Calculated properties

According to HSE06 hybrid DFT, cubic ZnBe3Te4 (space group #215) (remark: doubtful: it includes the strain energy of another functional's geometry) has a ZnTe–BeTe mixing energy (F-43m endmembers as reference) of 22.19 meV per atom.